formula	space group	system	method	remark	result
bilayer of one H-MoTe2 layer on one polar CuGaP2Se6 layer	-	√3×√3 on 1×1 cells, rotated by 30°, the polar layer strained to fit, the polar layer's dipole towards H-MoTe2, which lies on its side with the Cu	HSE06 on r²SCAN+rVV10 geometries	not checked against measurements; the polarity is only the starting one, as the polar layer doesn't keep both	calculated Eg 1.28 eV
rhombohedral Bi3 Sb1 Te6	#166	C at an interstitial site (C_i), an ordered alloy	DD-RSH-CAM	a lower state may be missing; spin-orbit coupling matters here, and is left out; this method missed its lab check	ε(+1/-2) − Ev 0.13 eV; Ec − ε(+1/-2) 0.44 eV
reaction Me-amd* → CH3CNCH3* + CH3N* on Al/Cu-terminated θ-CuAl2(101)	-	Me-amd: N,N'-dimethylacetamidinate	harmonic transition-state theory on RPBE//rev-vdW-DF2	-	base-10 logarithm of the forward reaction rate constant in s⁻¹ at 200 °C -0.9; base-10 logarithm of the forward reaction rate constant in s⁻¹ at 300 °C 1.5; base-10 logarithm of the forward reaction rate constant in s⁻¹ at 400 °C 3.2; 300 °C reverse rate constant per site at unit coverages, log10(k/s⁻¹) 0.3
gas-phase dissociative ionization e⁻ + BBr3(NHMe2) → BBr3⁺ + HNMe2 + 2 e⁻	-	-	ωB97M-V//ωB97X-D3(BJ)	not checked against measurements	thermochemical threshold Eth(0 K) 11.85 eV
extra Al atom in methyl-doped organosilicate glass (SiCOH) at one CH3 to three Si	-	charge 0, mean over cells	r2SCAN	the glass is a bond-switching model	Bader charge of Al at the highest-energy point of the migration path 1.03 e; transition-state strain energy of the glass matrix for migration 4.66 eV
the reaction H2O* → OH* + H* on Si-terminated IrSi(011) (axes b < a < c) precovered with 5.1 OH per nm²	-	1.57 nm² cell	optB88-vdW//rev-vdW-DF2	not checked against measurements; the layer rearranges into a higher form than its reference, and a lower one may exist	reaction energy at infinite separation of the adsorbed species 0.09 eV
NiCl2(10-14) with one added NiCl2 unit	-	added Ni atom (originally bonded to 4 Cl) carrying 1 THF, 1.44 nm² cell	r²SCAN+rVV10	-	Ni Bader charge 1.12 e; total Bader charge on the ligands 0.11 e; outward movement of the Ni atom 0.75 Å; smallest bond length linking the nickel atom to the surface 2.24 Å; number of remaining Ni–surface bonds 2
hexagonal Nb1 Si2	#180	suspended 1.01 nm diameter [0001]-oriented nanowire, 36 atoms per repeat, as Nb12Si24	r2SCAN	not checked against measurements; partly reconstructed from the ideal cut; magnetic here, unlike the bulk, perhaps spuriously	E − E_bulk per atom at 0 K 0.777 eV/atom; energy relative to bulk, normalised to the nominal surface area (T = 0 K) 2.15 J m-2
bare Ir(111) substrate	-	ordered monolayer of the phosphonic acid C11H25O3P (R-PO(OH)2 → RPO3H* + ½ H2, R = undecyl), 3.93 molecules per nm², 1 per cell	r²SCAN+rVV10 on rev-vdW-DF2 geometries	this kind of calculation missed its lab check; such changes were mostly too negative	work function shift ΔΦ on coating -2.03 eV
wurtzite AlN	P63mc	Ga on Al's site next to Zn on Al's site, charge +1, spin 1, about Cs symmetry, nucleus: Al with 4 N at 1.87 to 1.91 Å, 1.91 Å from the atom with the most spin, mean of 2 alike	PBEsol on HSE06 geometries	the isotropic part lacks core polarization	²⁷Al Fermi contact coupling A_iso -7.39 MHz; ²⁷Al anisotropic hyperfine constant b (A∥ = a + 2b) 0.44 MHz
hexagonal GaN	-	defect pair of a Cd-for-Ga substitution and a Cd-for-Ga substitution (Cd_Ga–Cd_Ga), in its lowest form at each charge	DD-r²SCAN	not checked against measurements	relaxation volume of the defect with charge -1, electron chemical potential at the VBM 17.0 Å3; relaxation volume (charge state -1, electron reservoir at the CBM) 10.9 Å3; dE_f/dε_∥ ((001) biaxial strain, tension positive, charge state -1, EF = E_VBM) -351 meV/%; dE_f/dε for uniaxial stress ∥ [100] (ε > 0 in tension, q = -1, EF = E_VBM, min. over orientations) -125 meV/%; formation energy change per unit tensile strain under [100] uniaxial stress, highest value over orientations, q = -1, EF at the valence band maximum -114 meV/%
monoclinic Ga1 In1 O4 Zn1	#10	Co-for-Ga substitution (Co_Ga), Ga and Zn ordered in rows, charge -1, spin 3/2, about Cs symmetry, nucleus: In with 6 O at 2.15 to 2.22 Å, 3.6 Å from the atom with the most spin, mean of 2 alike	PBEsol on HSE06 geometries	rough, as it's sensitive to the k-mesh; the isotropic part lacks core polarization	A_iso(¹¹⁵In) 6.24 MHz; ¹¹⁵In dipolar hyperfine coupling T (A∥ = A_iso + 2T) 0.59 MHz